With r2SCAN+rVV10, we obtain for an O atom (bonded to 3 Ru of the surface) of adsorbed atomic O on Ru(0001) with one hcp-bound O atom per four top-layer Ru atoms (2×2 periodicity) (coverage 0.99 per nm²) (remark: a bond of the surface opens) a shortest bond length O-Ru (to the surface) of 1.97 Å, a longest bond length O-Ru (to the surface) of 2.03 Å and a height above the adsorbate-free surface's top heavy atom of 0.0 Å.